Computed values

Compound; Symmetry; Method; Total energy with respect to the P6322 structure [meV/atom]
hexagonal S2 Si1; P63/mmc; r²SCAN+D3(BJ); 273.1